We ran PBEsol on the (100) surface of Tl3ClBr2 (Immm) (11.5 Å thick film) and found that its ionization potential is 5.21 eV.